compound & space group & case & theory & wavenumber of the lowest-lying optical phonon at the Brillouin zone centre (negative if imaginary) [cm⁻¹] \\
\hline
K3ZnF6 & P-1 & -3% biaxial strain in the (001) plane & PET-MAD-S 1.6 (machine-learned potential) & 50.10 \\
rhombohedral Co2 Pd1 Sn4 & R-3m & (0001) in-plane biaxial strain of +2.25% & DFT (r2SCAN) & 86.12 \\